According to DFT (LDA), the (10-10) surface of RhB (P63/mmc) (5.8 Å film) (remark: doubtful: it includes the strain energy of another functional's geometry) has a surface energy γ of 2.90 J/m^2.

According to vdW-DF3-opt1, TiTa (P4/nmm) has a DOS within ~0.2 eV of E_F of 1.792 states/eV per atom and a Fermi-surface average of v_F of 3.361 10⁵ m/s.

According to DFT (r2SCAN), V₂NbGa₂ (P4/mbm) has a volume of 14.9 Å^3/atom.

At the MACE-MPA-0+D3(BJ) (machine-learned potential) level, a neutral Bi vacancy defect (site 1 of 2) in Bi₃InS₆ (Cmc2₁) (40-atom cell, from the pure elements) shows a defect formation energy of 3.61 eV.

According to DFT (LDA), the (100) surface of Sc2ZrIn (I-4m2) (8.7 Å film) has a DOS within ~0.2 eV of E_F of 1.441 states/eV per atom.

At the DFT (r2SCAN) level, a Sb dopant on a Pb site in YCuPbS₃ (Pnma) (1 in 8) (remark: doubtful: the cells may differ in a second way, such as a distortion that only some of them made, so their differences needn't come from the stated change) shows a substitution energy E_sub of 2.06 eV.

At the PET-OMat-S (machine-learned potential) level, Sc6GeS5 (C2/m) shows a bulk modulus of 94 GPa.

At the DFT (PBEsol) level, an Ag dopant on a Pt site (8-fold site) in Ca₂Pt₆Pd₂P (Cm) (1 in 18) shows a DOS within ~0.4 eV of E_F of 0.486 states/eV per atom.